First-principles data

Crystal & Case & Functional & Closest Cl···Pt contact, Cl of the molecule to Pt of the surface [angstrom] & Closest Mo···Pt contact, Mo of the molecule to Pt of the surface [angstrom] & Δz of the precursor's Mo from the undisturbed layer's top heavy atom, positive above it [angstrom] & q$_{Bader}$ of the adsorbed molecule [e] \\
\hline
Pt(111) (clean surface) & MoCl5 adsorbed on a full inhibitor layer of bis(dimethylamino)dimethylsilane (bound by SiMe2(NMe2)2 → SiC6H17N2* + ½ H2; 1.2 per nm²), less one molecule per cell,, supercell area of 1.67 nm² & r2SCAN+rVV10 & 2.39 & 2.52 & -2.6 & -0.56 \\